Relaxed structures from a DFT study of these cases:
- TaCl5 adsorbed on a full inhibitor layer of (dimethylamino)trimethylsilane (bound by SiMe3(NMe2) → SiC5H14N* + ½ H2; 1.9 per nm²) on bare Ru(0001)
- the reaction TaCl5 → TaCl4* + Cl* at a full inhibitor layer of (dimethylamino)trimethylsilane (bound by SiMe3(NMe2) → SiC5H14N* + ½ H2; 1.9 per nm²) on bare Ru(0001)
- the reaction TaCl5 → TaCl5* (between the inhibitors) at a full inhibitor layer of (dimethylamino)trimethylsilane (bound by SiMe3(NMe2) → SiC5H14N* + ½ H2; 1.9 per nm²) on bare Ru(0001)
- TaCl5 adsorbed on a full inhibitor layer of (dimethylamino)trimethylsilane (bound by SiMe3(NMe2) → SiC5H14N* + ½ H2; 1.9 per nm²), less one molecule per cell, on bare Ru(0001)
- the reaction TaCl5 → TaCl4* + Cl* at a full inhibitor layer of (dimethylamino)trimethylsilane (bound by SiMe3(NMe2) → SiC5H14N* + ½ H2; 1.9 per nm²), less one molecule per cell, on bare Ru(0001)

They can include metastable forms and reference structures, such as a clean host or a free molecule. Learned potentials proposed many of the starting structures, and made any amorphous part.

A slab (C15H42N3Ru100Si3), relaxed in r2SCAN+rVV10 with the first 50 atoms held:
163
Lattice="13.485 0 0 -6.7425 11.6784 0 0 0 25" pbc="T T F"
Ru 0 1.557 6
Ru 2.697 1.557 6
Ru 5.394 1.557 6
Ru 8.091 1.557 6
Ru 10.788 1.557 6
Ru -1.349 3.893 6
Ru 1.348 3.893 6
Ru 4.045 3.893 6
Ru 6.742 3.893 6
Ru 9.439 3.893 6
Ru -2.697 6.229 6
Ru 0 6.229 6
Ru 2.697 6.229 6
Ru 5.394 6.229 6
Ru 8.091 6.229 6
Ru -4.046 8.564 6
Ru -1.349 8.564 6
Ru 1.348 8.564 6
Ru 4.045 8.564 6
Ru 6.742 8.564 6
Ru -5.394 10.9 6
Ru -2.697 10.9 6
Ru 0 10.9 6
Ru 2.697 10.9 6
Ru 5.394 10.9 6
Ru 1.348 0.779 8.126
Ru 4.045 0.779 8.126
Ru 6.742 0.779 8.126
Ru 9.439 0.779 8.126
Ru 12.136 0.779 8.126
Ru 0 3.114 8.126
Ru 2.697 3.114 8.126
Ru 5.394 3.114 8.126
Ru 8.091 3.114 8.126
Ru 10.788 3.114 8.126
Ru -1.349 5.45 8.126
Ru 1.348 5.45 8.126
Ru 4.045 5.45 8.126
Ru 6.742 5.45 8.126
Ru 9.439 5.45 8.126
Ru -2.697 7.786 8.126
Ru 0 7.786 8.126
Ru 2.697 7.786 8.126
Ru 5.394 7.786 8.126
Ru 8.091 7.786 8.126
Ru -4.046 10.121 8.126
Ru -1.349 10.121 8.126
Ru 1.348 10.121 8.126
Ru 4.045 10.121 8.126
Ru 6.742 10.121 8.126
Ru 5.387 1.545 10.202
Ru 0.008 1.56 10.248
Ru 2.706 1.566 10.226
Ru -2.695 6.229 10.247
Ru -0.005 6.231 10.246
Ru 4.039 8.56 10.219
Ru 6.757 8.552 10.242
Ru -5.38 10.907 10.242
Ru -2.693 10.905 10.241
Ru 5.383 10.897 10.236
Ru 8.084 1.544 10.269
Ru 10.775 1.556 10.269
Ru -1.358 3.891 10.261
Ru 1.344 3.894 10.254
Ru 4.043 3.907 10.275
Ru 6.745 3.889 10.254
Ru 9.443 3.893 10.255
Ru 2.698 6.228 10.253
Ru 5.386 6.222 10.255
Ru 8.095 6.229 10.256
Ru -4.049 8.558 10.251
Ru -1.349 8.555 10.251
Ru 1.345 8.564 10.253
Ru 0.002 10.915 10.259
Ru 2.69 10.908 10.261
Ru 3.968 0.736 12.347
Ru 12.173 0.774 12.293
Ru 2.639 3.116 12.287
Ru 5.388 3.11 12.304
Ru 10.794 3.145 12.303
Ru 0.007 3.153 12.303
Ru 8.103 3.165 12.294
Ru -1.344 5.444 12.302
Ru 1.325 5.441 12.287
Ru 6.781 5.442 12.291
Ru 9.434 5.455 12.307
Ru -2.699 7.798 12.304
Ru -0.005 7.804 12.295
Ru 2.718 7.793 12.332
Ru 5.411 7.787 12.289
Ru 8.112 7.767 12.299
Ru -3.992 10.105 12.3
Ru -1.346 10.07 12.297
Ru 1.316 10.116 12.301
Ru 4.025 10.082 12.299
Ru 6.778 10.131 12.288
Ru 1.333 0.751 12.379
Ru 9.465 0.775 12.422
Ru 4.026 5.437 12.4
Ru 6.764 0.769 12.488
C 5.262 1.478 13.715
C 0.142 0.014 13.993
H 5.364 2.652 14.018
C 4.01 8.335 13.987
H 5.121 8.024 14.146
H 6.675 10.546 14.112
H 12.589 0.485 14.166
H 4.014 9.366 14.397
H 9.738 3.016 14.591
Si 7.675 0.886 14.677
N 9.519 0.904 14.677
H 5.005 1.127 14.721
N 4.058 5.545 14.749
H 5.918 4.557 14.829
H 0.942 6.376 14.762
H 11.24 2.103 14.888
H 2.278 4.419 14.947
H 6.038 6.311 14.949
H 0.559 2.869 15.035
C 10.17 2.151 15.109
H 3.768 3.479 15.059
Si 3.311 7.126 15.236
H 0.683 10.114 15.214
C 3.296 4.424 15.334
C 5.447 5.445 15.254
H 2.846 10.562 15.262
H 4.421 11.39 15.269
H 2.893 1.408 15.443
H -3.595 11.348 15.374
H 7.595 3.309 15.458
C 1.48 6.937 15.533
C 3.355 11.497 15.477
H 1.015 7.926 15.573
H -0.694 11.051 15.734
C 0.4 11.056 15.691
Si 0.77 0.21 15.789
C 2.61 0.461 15.906
C 7.311 2.332 15.853
H -0.774 3.468 16.024
H 6.254 2.37 16.122
C 0.147 2.87 16.052
H 10.051 2.306 16.189
H 7.548 9.468 16.15
H 5.464 5.365 16.348
H 3.27 4.49 16.432
H 9.983 0.039 16.549
N -0.118 1.516 16.495
H 1.315 6.451 16.501
H 0.861 3.392 16.708
H 5.986 10.112 16.661
C 7.063 10.3 16.67
H 0.78 11.069 16.718
H 7.87 2.17 16.781
C 4 7.614 16.917
H 5.072 7.816 16.902
H 2.926 0.463 16.954
H 3.494 8.53 17.24
H 3.804 6.857 17.682
H 7.404 10.285 17.707
C -0.711 1.472 17.813
H 11.843 2.052 17.832
H 12.535 0.448 18.099
H -0.051 1.896 18.586

A slab (C15Cl5H42N3Ru100Si3Ta), relaxed in r2SCAN+rVV10 with the first 50 atoms held:
169
Lattice="13.485 0 0 -6.7425 11.6784 0 0 0 27.5" pbc="T T F"
Ru 0 1.557 6
Ru 2.697 1.557 6
Ru 5.394 1.557 6
Ru 8.091 1.557 6
Ru 10.788 1.557 6
Ru -1.349 3.893 6
Ru 1.348 3.893 6
Ru 4.045 3.893 6
Ru 6.742 3.893 6
Ru 9.439 3.893 6
Ru -2.697 6.229 6
Ru 0 6.229 6
Ru 2.697 6.229 6
Ru 5.394 6.229 6
Ru 8.091 6.229 6
Ru -4.046 8.564 6
Ru -1.349 8.564 6
Ru 1.348 8.564 6
Ru 4.045 8.564 6
Ru 6.742 8.564 6
Ru -5.394 10.9 6
Ru -2.697 10.9 6
Ru 0 10.9 6
Ru 2.697 10.9 6
Ru 5.394 10.9 6
Ru 1.348 0.779 8.126
Ru 4.045 0.779 8.126
Ru 6.742 0.779 8.126
Ru 9.439 0.779 8.126
Ru 12.136 0.779 8.126
Ru 0 3.114 8.126
Ru 2.697 3.114 8.126
Ru 5.394 3.114 8.126
Ru 8.091 3.114 8.126
Ru 10.788 3.114 8.126
Ru -1.349 5.45 8.126
Ru 1.348 5.45 8.126
Ru 4.045 5.45 8.126
Ru 6.742 5.45 8.126
Ru 9.439 5.45 8.126
Ru -2.697 7.786 8.126
Ru 0 7.786 8.126
Ru 2.697 7.786 8.126
Ru 5.394 7.786 8.126
Ru 8.091 7.786 8.126
Ru -4.046 10.121 8.126
Ru -1.349 10.121 8.126
Ru 1.348 10.121 8.126
Ru 4.045 10.121 8.126
Ru 6.742 10.121 8.126
Ru 2.697 1.563 10.243
Ru 5.402 1.554 10.233
Ru 8.098 1.555 10.243
Ru -1.367 3.883 10.245
Ru 1.365 3.883 10.249
Ru 9.443 3.892 10.249
Ru -2.705 6.226 10.231
Ru -0.006 6.229 10.221
Ru -1.337 8.568 10.198
Ru 4.029 8.563 10.225
Ru 6.753 8.568 10.247
Ru 0.007 10.9 10.23
Ru 5.379 10.9 10.249
Ru 0.009 1.554 10.265
Ru 10.767 1.555 10.272
Ru 4.045 3.897 10.272
Ru 6.738 3.901 10.257
Ru 2.706 6.222 10.265
Ru 5.393 6.215 10.252
Ru 8.1 6.237 10.285
Ru -4.051 8.561 10.259
Ru 1.349 8.555 10.259
Ru -5.38 10.908 10.265
Ru -2.706 10.895 10.26
Ru 2.697 10.911 10.273
Ru 4.073 0.795 12.298
Ru 6.714 0.781 12.29
Ru 12.144 0.788 12.306
Ru 0.001 3.109 12.289
Ru 2.677 3.1 12.296
Ru 5.395 3.076 12.315
Ru 8.089 3.141 12.267
Ru 10.798 3.112 12.283
Ru -1.342 5.442 12.283
Ru 1.341 5.442 12.289
Ru 6.738 5.432 12.285
Ru -2.649 7.794 12.338
Ru -0.004 7.773 12.313
Ru 2.747 7.805 12.339
Ru 5.368 7.802 12.255
Ru -1.328 10.085 12.255
Ru 1.318 10.121 12.285
Ru 4.015 10.098 12.308
Ru 6.752 10.155 12.28
Ru 1.277 0.789 12.372
Ru 9.363 0.79 12.404
Ru 4.041 5.441 12.4
Ru 9.436 5.427 12.375
Ru 8.029 7.779 12.385
Ru -4.013 10.153 12.379
C 0.088 0.118 14.044
C 4.035 8.388 14.024
C 5.729 1.327 14.091
H 5.17 8.164 14.093
H 12.467 0.443 14.158
Cl -0.025 6.092 14.187
H 6.781 10.665 14.215
H 5.612 2.381 14.426
H 4.011 9.446 14.394
H 4.828 0.778 14.453
H 8.369 3.079 14.542
Ta -3.511 7.854 14.528
H 0.964 9.874 14.644
N 8.848 1.014 14.721
H 10.108 2.71 14.738
H 0.152 3.16 14.705
H 5.7 4.241 14.797
N 4.066 5.569 14.798
Cl 7.585 7.988 14.82
Cl -3.626 10.269 14.824
H 3.46 3.562 14.93
Cl 9.644 5.474 14.885
H 6.163 5.939 14.888
C 9.097 2.423 15.052
H 2.135 4.729 15.05
H -0.715 10.052 15.138
Si 7.117 0.589 15.152
H 2.74 1.532 15.207
C 5.434 5.205 15.232
C 3.166 4.533 15.339
C 0.297 10.421 15.328
H 2.921 10.831 15.3
H 10.791 0.531 15.372
H -1.356 3.77 15.414
Si 3.636 7.231 15.435
H 1.182 7.778 15.516
C 9.765 0.205 15.552
C -0.425 3.24 15.643
Si 0.484 0.682 15.838
C 2.212 1.342 16.144
H 9.004 2.614 16.13
N -0.676 1.928 16.197
C 1.945 7.41 16.193
H 0.163 3.883 16.321
H 5.504 5.128 16.325
Cl -1.929 7.817 16.262
H 0.565 10.116 16.345
H 3.236 4.479 16.436
H 9.551 0.34 16.622
H 1.576 6.485 16.642
H 2.803 0.64 16.734
H 2.144 2.281 16.701
H 5.823 7.542 16.722
H 7.538 10.091 16.742
H 6.728 2.409 16.847
H 5.841 10.556 16.844
C 6.811 1.32 16.86
C 4.752 7.58 16.908
H 2.054 8.135 17.005
C 6.865 10.92 16.97
H 5.85 0.926 17.206
H 11.185 2.581 17.348
H 4.513 8.585 17.269
C 12.117 2.016 17.468
H 7.564 1.043 17.602
H 4.521 6.892 17.728
H 11.862 1.025 17.843
H 7.006 11.188 18.02
H -0.775 2.533 18.239

A slab (C15Cl5H42N3Ru100Si3Ta), relaxed in r2SCAN+rVV10 with the first 50 atoms held:
169
Lattice="13.485 0 0 -6.7425 11.6784 0 0 0 27.5" pbc="T T F"
Ru 0 1.557 6
Ru 2.697 1.557 6
Ru 5.394 1.557 6
Ru 8.091 1.557 6
Ru 10.788 1.557 6
Ru -1.349 3.893 6
Ru 1.348 3.893 6
Ru 4.045 3.893 6
Ru 6.742 3.893 6
Ru 9.439 3.893 6
Ru -2.697 6.229 6
Ru 0 6.229 6
Ru 2.697 6.229 6
Ru 5.394 6.229 6
Ru 8.091 6.229 6
Ru -4.046 8.564 6
Ru -1.349 8.564 6
Ru 1.348 8.564 6
Ru 4.045 8.564 6
Ru 6.742 8.564 6
Ru -5.394 10.9 6
Ru -2.697 10.9 6
Ru 0 10.9 6
Ru 2.697 10.9 6
Ru 5.394 10.9 6
Ru 1.348 0.779 8.126
Ru 4.045 0.779 8.126
Ru 6.742 0.779 8.126
Ru 9.439 0.779 8.126
Ru 12.136 0.779 8.126
Ru 0 3.114 8.126
Ru 2.697 3.114 8.126
Ru 5.394 3.114 8.126
Ru 8.091 3.114 8.126
Ru 10.788 3.114 8.126
Ru -1.349 5.45 8.126
Ru 1.348 5.45 8.126
Ru 4.045 5.45 8.126
Ru 6.742 5.45 8.126
Ru 9.439 5.45 8.126
Ru -2.697 7.786 8.126
Ru 0 7.786 8.126
Ru 2.697 7.786 8.126
Ru 5.394 7.786 8.126
Ru 8.091 7.786 8.126
Ru -4.046 10.121 8.126
Ru -1.349 10.121 8.126
Ru 1.348 10.121 8.126
Ru 4.045 10.121 8.126
Ru 6.742 10.121 8.126
Ru 2.7 1.571 10.218
Ru 5.383 1.551 10.204
Ru 1.354 3.889 10.245
Ru -2.708 6.225 10.233
Ru -0.008 6.229 10.219
Ru 5.393 6.213 10.248
Ru -1.335 8.569 10.202
Ru 4.034 8.561 10.218
Ru 6.757 8.568 10.247
Ru -2.692 10.893 10.236
Ru 5.385 10.902 10.244
Ru 0.01 1.558 10.256
Ru 8.08 1.551 10.266
Ru 10.771 1.552 10.272
Ru -1.367 3.884 10.251
Ru 4.041 3.906 10.278
Ru 6.742 3.888 10.259
Ru 9.436 3.89 10.26
Ru 2.703 6.229 10.265
Ru 8.102 6.235 10.288
Ru -4.053 8.556 10.255
Ru 1.349 8.562 10.266
Ru -5.378 10.91 10.258
Ru 0.003 10.922 10.265
Ru 2.686 10.907 10.265
Ru 5.381 7.794 12.248
Ru 3.992 0.768 12.302
Ru 12.169 0.783 12.295
Ru 0.009 3.108 12.284
Ru 2.654 3.117 12.287
Ru 5.384 3.109 12.316
Ru 8.078 3.141 12.284
Ru 10.793 3.108 12.291
Ru -1.34 5.446 12.282
Ru 1.342 5.447 12.286
Ru 6.739 5.416 12.285
Ru -2.652 7.799 12.334
Ru -0.003 7.788 12.318
Ru 2.748 7.813 12.337
Ru -1.32 10.084 12.275
Ru 1.316 10.12 12.303
Ru 4.025 10.089 12.295
Ru 6.759 10.158 12.278
Ru 1.316 0.787 12.368
Ru 9.44 0.761 12.401
Ru 9.43 5.422 12.381
Ru 4.032 5.454 12.405
Ru 8.032 7.778 12.379
Ru -4 10.158 12.362
Ru 6.747 0.778 12.491
C 5.239 1.449 13.745
C 4.075 8.402 13.987
C 0.146 0.139 14.055
H 5.331 2.584 14.072
H 5.201 8.116 14.073
H 12.55 0.523 14.17
Cl -0.025 6.068 14.186
H 6.788 10.689 14.219
H 4.103 9.462 14.341
H 9.351 2.976 14.529
Ta -3.466 7.83 14.547
Si 7.586 0.777 14.703
N 9.424 0.878 14.652
H 4.937 1.036 14.715
H 10.998 2.289 14.663
H 0.19 3.162 14.751
N 4.038 5.62 14.808
Cl 7.63 7.975 14.819
Cl -3.586 10.241 14.807
H 5.648 4.27 14.865
Cl 9.677 5.458 14.91
H 6.139 5.962 14.91
C 9.956 2.198 15
H 3.403 3.623 14.981
H 2.096 4.812 15.056
H 0.721 9.967 15.096
H 2.838 1.541 15.163
C 5.396 5.248 15.268
H 2.892 10.575 15.327
H 4.405 11.513 15.307
C 3.118 4.607 15.36
Si 3.619 7.293 15.416
H 1.177 7.862 15.389
C 3.333 11.553 15.502
H 7.376 3.145 15.641
H -1.203 3.802 15.648
H -0.709 10.803 15.635
C 0.383 10.871 15.611
C -0.273 3.231 15.751
Si 0.617 0.661 15.852
C 7.184 2.125 15.979
C 2.351 1.318 16.114
H 9.943 2.371 16.084
C 1.915 7.537 16.116
Cl -1.831 7.854 16.214
N -0.517 1.91 16.29
H 6.142 2.066 16.3
H 0.411 3.828 16.378
H 5.454 5.201 16.362
H 3.173 4.577 16.46
H 9.934 0.135 16.56
H 1.522 6.653 16.622
H 0.743 10.844 16.645
H 2.971 0.604 16.657
H 2.298 2.238 16.704
H 5.789 7.619 16.72
H -5.799 10.052 16.706
H 7.801 1.949 16.867
C 4.716 7.664 16.896
H 2.006 8.323 16.872
H 6.007 10.537 16.925
C 7.041 10.887 16.981
H 4.474 8.677 17.233
C -1.054 1.99 17.636
H 11.553 2.646 17.648
H 4.477 6.994 17.728
H 12.123 1.008 17.993
H -6.229 11.146 18.021
H -0.334 2.409 18.359

A slab (C15Cl5H42N3Ru100Si3Ta), relaxed in r2SCAN+rVV10 with the first 50 atoms held:
169
Lattice="13.485 0 0 -6.7425 11.6784 0 0 0 27.5" pbc="T T F"
Ru 0 1.557 6
Ru 2.697 1.557 6
Ru 5.394 1.557 6
Ru 8.091 1.557 6
Ru 10.788 1.557 6
Ru -1.349 3.893 6
Ru 1.348 3.893 6
Ru 4.045 3.893 6
Ru 6.742 3.893 6
Ru 9.439 3.893 6
Ru -2.697 6.229 6
Ru 0 6.229 6
Ru 2.697 6.229 6
Ru 5.394 6.229 6
Ru 8.091 6.229 6
Ru -4.046 8.564 6
Ru -1.349 8.564 6
Ru 1.348 8.564 6
Ru 4.045 8.564 6
Ru 6.742 8.564 6
Ru -5.394 10.9 6
Ru -2.697 10.9 6
Ru 0 10.9 6
Ru 2.697 10.9 6
Ru 5.394 10.9 6
Ru 1.348 0.779 8.126
Ru 4.045 0.779 8.126
Ru 6.742 0.779 8.126
Ru 9.439 0.779 8.126
Ru 12.136 0.779 8.126
Ru 0 3.114 8.126
Ru 2.697 3.114 8.126
Ru 5.394 3.114 8.126
Ru 8.091 3.114 8.126
Ru 10.788 3.114 8.126
Ru -1.349 5.45 8.126
Ru 1.348 5.45 8.126
Ru 4.045 5.45 8.126
Ru 6.742 5.45 8.126
Ru 9.439 5.45 8.126
Ru -2.697 7.786 8.126
Ru 0 7.786 8.126
Ru 2.697 7.786 8.126
Ru 5.394 7.786 8.126
Ru 8.091 7.786 8.126
Ru -4.046 10.121 8.126
Ru -1.349 10.121 8.126
Ru 1.348 10.121 8.126
Ru 4.045 10.121 8.126
Ru 6.742 10.121 8.126
Ru 2.687 1.563 10.246
Ru 5.397 1.568 10.245
Ru 8.1 1.559 10.248
Ru -1.341 3.889 10.248
Ru 1.348 3.895 10.241
Ru 4.046 3.893 10.243
Ru -2.697 6.234 10.248
Ru 0.006 6.23 10.248
Ru -1.344 8.558 10.232
Ru 4.041 8.567 10.247
Ru -5.397 10.923 10.226
Ru -2.693 10.888 10.248
Ru 0.01 10.887 10.248
Ru 0.003 1.568 10.255
Ru 10.783 1.554 10.262
Ru 6.737 3.901 10.253
Ru 9.435 3.89 10.258
Ru 2.694 6.226 10.262
Ru 5.401 6.232 10.263
Ru 8.072 6.232 10.28
Ru -4.058 8.565 10.263
Ru 1.343 8.57 10.261
Ru 6.736 8.565 10.252
Ru 2.684 10.894 10.267
Ru 5.388 10.897 10.257
Ru 4.065 0.784 12.289
Ru 6.73 0.787 12.301
Ru 9.453 0.787 12.298
Ru 12.102 0.763 12.289
Ru 0.042 3.105 12.332
Ru 2.72 3.12 12.284
Ru 5.362 3.119 12.276
Ru 8.081 3.082 12.29
Ru 10.774 3.106 12.315
Ru 4.015 5.446 12.291
Ru 9.451 5.441 12.278
Ru -1.351 5.473 12.298
Ru 1.374 5.473 12.295
Ru -2.675 7.83 12.281
Ru -0.004 7.767 12.289
Ru 2.71 7.772 12.293
Ru 5.368 7.802 12.305
Ru -4.065 10.134 12.299
Ru 4.052 10.118 12.289
Ru 6.746 10.14 12.311
Ru -1.34 10.163 12.323
Ru 1.345 0.753 12.357
Ru 6.713 5.422 12.406
Ru 8.117 7.765 12.355
Ru 1.365 10.082 12.412
C -1.173 11.496 14.026
C -5.416 11.163 14.119
H 6.362 0.65 14.183
Cl -2.597 4.684 14.274
H 7.238 10.4 14.277
H -4.468 10.536 14.252
H 4.649 0.291 14.434
H 12.452 1.366 14.417
C 8.551 7.575 14.453
H 7.312 3.235 14.604
H 5.045 8.003 14.624
N 6.63 5.24 14.702
H -4.011 7.02 14.673
N 1.254 9.992 14.746
Cl 0.479 3.56 14.772
H 5.014 3.881 14.815
H 4.528 5.586 14.776
H 8.633 0.337 14.946
H 2.927 2.11 14.912
H -1.18 7.897 14.862
H 1.099 7.87 14.905
H 2.749 8.511 14.917
H -4.784 8.579 14.872
H 3.18 10.809 14.895
H 8.571 4.429 15.017
H 5.427 11.367 14.979
C 7.528 4.16 15.166
C 5.274 4.886 15.17
C 12.208 0.739 15.289
C 1.724 8.687 15.266
Si -0.467 10.287 15.264
C 2.178 11.014 15.283
Si 7.165 6.832 15.406
C 5.66 7.935 15.535
H -2.462 8.903 15.5
H 11.221 1.029 15.646
C -1.389 8.698 15.577
Si 1.425 0.329 15.808
H 5.991 8.956 15.754
C 2.784 1.608 15.874
H 3.708 1.071 16.113
H 7.367 3.948 16.231
H 5.221 4.887 16.269
H 5 7.611 16.346
N -0.263 0.955 16.362
H 1.725 8.68 16.367
H 2.207 10.991 16.38
H -1.187 8.324 16.585
H 2.653 2.358 16.652
H -3.84 10.311 16.733
H 6.743 0.487 16.88
Ta -0.413 3.257 16.867
C -0.412 11.155 16.934
H -5.489 9.855 17.135
C -4.808 10.704 17.06
H 8.652 5.932 17.21
C 7.711 6.486 17.173
Cl 10.848 2.98 17.349
Cl -0.367 5.532 17.319
H 5.902 10.776 17.254
H -1.434 11.235 17.318
C 12.74 0.152 17.527
H 7.882 7.441 17.681
H 0.159 10.591 17.676
H 11.757 0.517 17.822
H 6.968 5.939 17.76
H -4.664 11.122 18.059
H -0.066 0.247 18.368
Cl 0.963 2.74 18.634

A slab (C15Cl5H42N3Ru100Si3Ta), relaxed in r2SCAN+rVV10 with the first 50 atoms held:
169
Lattice="13.485 0 0 -6.7425 11.6784 0 0 0 27.5" pbc="T T F"
Ru 0 1.557 6
Ru 2.697 1.557 6
Ru 5.394 1.557 6
Ru 8.091 1.557 6
Ru 10.788 1.557 6
Ru -1.349 3.893 6
Ru 1.348 3.893 6
Ru 4.045 3.893 6
Ru 6.742 3.893 6
Ru 9.439 3.893 6
Ru -2.697 6.229 6
Ru 0 6.229 6
Ru 2.697 6.229 6
Ru 5.394 6.229 6
Ru 8.091 6.229 6
Ru -4.046 8.564 6
Ru -1.349 8.564 6
Ru 1.348 8.564 6
Ru 4.045 8.564 6
Ru 6.742 8.564 6
Ru -5.394 10.9 6
Ru -2.697 10.9 6
Ru 0 10.9 6
Ru 2.697 10.9 6
Ru 5.394 10.9 6
Ru 1.348 0.779 8.126
Ru 4.045 0.779 8.126
Ru 6.742 0.779 8.126
Ru 9.439 0.779 8.126
Ru 12.136 0.779 8.126
Ru 0 3.114 8.126
Ru 2.697 3.114 8.126
Ru 5.394 3.114 8.126
Ru 8.091 3.114 8.126
Ru 10.788 3.114 8.126
Ru -1.349 5.45 8.126
Ru 1.348 5.45 8.126
Ru 4.045 5.45 8.126
Ru 6.742 5.45 8.126
Ru 9.439 5.45 8.126
Ru -2.697 7.786 8.126
Ru 0 7.786 8.126
Ru 2.697 7.786 8.126
Ru 5.394 7.786 8.126
Ru 8.091 7.786 8.126
Ru -4.046 10.121 8.126
Ru -1.349 10.121 8.126
Ru 1.348 10.121 8.126
Ru 4.045 10.121 8.126
Ru 6.742 10.121 8.126
Ru 2.687 1.563 10.246
Ru 5.397 1.569 10.246
Ru 8.101 1.559 10.249
Ru -1.341 3.889 10.248
Ru 1.347 3.895 10.243
Ru 4.046 3.894 10.243
Ru -2.697 6.234 10.246
Ru 0.006 6.23 10.249
Ru -1.344 8.557 10.232
Ru 4.041 8.567 10.247
Ru -5.397 10.922 10.228
Ru -2.693 10.888 10.25
Ru 0.01 10.887 10.248
Ru 0.003 1.569 10.255
Ru 10.783 1.554 10.262
Ru 6.737 3.9 10.253
Ru 9.434 3.889 10.256
Ru 2.694 6.226 10.262
Ru 5.401 6.233 10.263
Ru 8.072 6.233 10.279
Ru -4.06 8.564 10.264
Ru 1.343 8.57 10.261
Ru 6.735 8.565 10.252
Ru 2.684 10.895 10.266
Ru 5.388 10.897 10.257
Ru 4.064 0.786 12.288
Ru 6.729 0.786 12.3
Ru 9.453 0.787 12.298
Ru 12.103 0.765 12.29
Ru 0.042 3.105 12.336
Ru 2.719 3.121 12.282
Ru 5.361 3.12 12.276
Ru 8.081 3.081 12.29
Ru 10.774 3.107 12.316
Ru 4.017 5.447 12.29
Ru 9.45 5.441 12.276
Ru -1.352 5.473 12.297
Ru 1.373 5.472 12.296
Ru -2.678 7.828 12.283
Ru -0.004 7.768 12.289
Ru 2.711 7.773 12.292
Ru 5.368 7.804 12.303
Ru -4.065 10.134 12.301
Ru 4.053 10.117 12.288
Ru 6.745 10.14 12.312
Ru -1.34 10.163 12.322
Ru 1.345 0.754 12.356
Ru 6.713 5.422 12.406
Ru 8.115 7.764 12.355
Ru 1.365 10.084 12.41
C -1.172 11.496 14.026
C -5.413 11.16 14.114
H 6.364 0.649 14.182
H -4.466 10.531 14.248
Cl -2.605 4.685 14.271
H 7.24 10.397 14.274
H 4.651 0.292 14.433
H 12.453 1.36 14.412
C 8.562 7.576 14.449
H 7.303 3.226 14.588
N 6.638 5.235 14.702
H -3.993 7.032 14.663
H 5.07 8.001 14.653
N 1.254 9.994 14.748
Cl 0.458 3.577 14.774
H 5.01 3.889 14.814
H 4.539 5.598 14.782
H 8.63 0.339 14.943
H 2.917 2.133 14.899
H -1.183 7.905 14.85
H 1.098 7.874 14.915
H 2.748 8.512 14.905
H -4.784 8.58 14.871
H 3.179 10.814 14.892
H 8.571 4.405 15.013
H 5.425 11.362 14.976
C 7.526 4.144 15.159
C 5.279 4.891 15.172
C 12.208 0.734 15.285
C 1.728 8.69 15.267
Si -0.465 10.289 15.267
C 2.178 11.018 15.281
Si 7.188 6.821 15.41
H -2.457 8.899 15.522
H 11.222 1.026 15.643
C 5.689 7.929 15.562
C -1.382 8.697 15.578
Si 1.429 0.334 15.799
H 6.028 8.947 15.779
C 2.779 1.625 15.857
H 3.707 1.089 16.087
H 7.362 3.924 16.222
H 5.229 4.889 16.271
N -0.261 0.946 16.357
H 5.034 7.608 16.377
H 1.744 8.686 16.367
H 2.208 10.997 16.379
H 2.652 2.368 16.642
H -1.161 8.311 16.578
H -3.817 10.334 16.728
H 6.734 0.491 16.882
Ta -0.408 3.241 16.874
C -0.413 11.156 16.937
C -4.783 10.727 17.059
H 8.68 5.881 17.188
C 7.75 6.454 17.168
H -5.46 9.877 17.155
H 5.905 10.762 17.24
Cl 10.85 2.968 17.347
Cl -0.378 5.513 17.346
H -1.434 11.228 17.325
C 12.746 0.136 17.519
H 7.947 7.401 17.679
H 0.166 10.595 17.677
H 11.764 0.502 17.82
H 7.004 5.917 17.759
H -4.631 11.164 18.049
H -0.057 0.226 18.359
Cl 0.972 2.715 18.637
